Calculated properties

With r2SCAN, we obtain for HfCo4As2 (space group P42/mnm) a D(EF) with spin-orbit interaction of 0.34 per eV per atom.
With r²SCAN+rVV10, we obtain for Pt2PTe2 (space group P6_3/mmc) a D(EF) with spin-orbit interaction of 0.50 per eV per atom.
With r2SCAN, we obtain for CuAg2Au6 (space group C2/m) a D(EF) with spin-orbit interaction of 0.27 per eV per atom.
With r2SCAN, we obtain for MoNiIr2 (space group Pmmn) a D(EF) with spin-orbit interaction of 0.63 per eV per atom.
With r²SCAN+rVV10, we obtain for Nb5Te8 (space group C2/m) a D(EF) with spin-orbit interaction of 0.34 per eV per atom.
Calculations on HfZr6Al (space group P4/mmm) with r2SCAN yield a D(EF) with spin-orbit interaction of 1.17 per eV per atom and a cohesive energy including spin-orbit coupling of 5.50 eV per atom.
Calculations on Ti3Nb3Sn2 (space group Pmm2) with r2SCAN yield a D(EF) with spin-orbit interaction of 1.11 per eV per atom.
With r2SCAN, we obtain for Ti5Sn3As (space group P6_3/mcm) a D(EF) with spin-orbit interaction of 0.51 per eV per atom.
With r2SCAN, we obtain for LaAg3Au (space group I4mm) a D(EF) with spin-orbit interaction of 0.41 per eV per atom.
Calculations on Ti5AuAl2 (space group I4/mmm) with r2SCAN yield a D(EF) with spin-orbit interaction of 0.70 per eV per atom.
With r²SCAN+rVV10, we obtain for Y6AuSb2 (space group P-62m) a D(EF) with spin-orbit interaction of 0.62 per eV per atom.
Calculations on Co2Ir3 (space group R-3m) with r2SCAN yield a D(EF) with spin-orbit interaction of 1.02 per eV per atom and a cohesive energy including spin-orbit coupling of 5.65 eV per atom.
With r2SCAN, we obtain for Zr4Os2N (space group Fd-3m) a D(EF) with spin-orbit interaction of 0.41 per eV per atom and a cohesive energy including spin-orbit coupling of 7.02 eV per atom.
With r2SCAN, we obtain for MgHf3Pd4 (space group P4/mmm) a D(EF) with spin-orbit interaction of 0.72 per eV per atom.
With r2SCAN, we obtain for Ba2Ag15Sn2 (space group R-3m) a D(EF) with spin-orbit interaction of 0.38 per eV per atom.
Calculations on Hf3Ru2Zn (space group P4/mmm) with r2SCAN yield a D(EF) with spin-orbit interaction of 0.12 per eV per atom and a cohesive energy including spin-orbit coupling of 5.94 eV per atom.
Calculations on MnCo2Sn3 (space group Cmmm) with r2SCAN yield a D(EF) with spin-orbit interaction of 0.33 per eV per atom.
Calculations on Pt2CuZn6 (space group C2/m) with r2SCAN yield a D(EF) with spin-orbit interaction of 0.25 per eV per atom and a cohesive energy including spin-orbit coupling of 2.91 eV per atom.
Calculations on MgHfIrCu (space group F-43m) with r2SCAN yield a D(EF) with spin-orbit interaction of 0.54 per eV per atom and a cohesive energy including spin-orbit coupling of 5.02 eV per atom.
Calculations on Pb2AsAt (space group R-3m) with r²SCAN+rVV10 yield a D(EF) with spin-orbit interaction of 0.07 per eV per atom.
With r2SCAN, we obtain for La6Co13Bi (space group I4/mcm) a D(EF) with spin-orbit interaction of 0.72 per eV per atom.
Calculations on WPt5Cu4 (space group P4/mmm) with r2SCAN yield a D(EF) with spin-orbit interaction of 0.63 per eV per atom and a cohesive energy including spin-orbit coupling of 5.07 eV per atom.
Calculations on Ca2MgPt2Sn3 (space group Cm) with r2SCAN yield a D(EF) with spin-orbit interaction of 0.37 per eV per atom.
With r2SCAN, we obtain for CrCu3Au12 (space group P4/mmm) a D(EF) with spin-orbit interaction of 0.33 per eV per atom.